DFT results

We ran band alignment (HSE06, as a correction to r2SCAN+U+rVV10) on double perovskite Sr2NiUO6(010) (remark: about 1.9 eV less on a face of like energy) and found that its HSE06 valence band offset (hole barrier) from InP at the most stable surface is 1.07 eV.

We ran band alignment (HSE06, as a correction to r2SCAN+rVV10) on O6 Ru1 Sc1 Sr2(100) in C2/m, no. 12 (remark: from the mean of two faces 1.8 eV apart; about 1.6 eV more on a face of like energy) and found that its HSE06 valence band offset (hole barrier) from InP at the most stable surface is -0.18 eV.

When Ba2 O6 Pr1 Ru1(100) in C2/m, no. 12 is calculated with band alignment (HSE06, as a correction to r2SCAN+rVV10) (remark: from the mean of two faces 1.0 eV apart; about 1.5 eV more on a face of like energy; 4f levels left out), the HSE06 valence band offset (hole barrier) from InP at the most stable surface is -0.69 eV.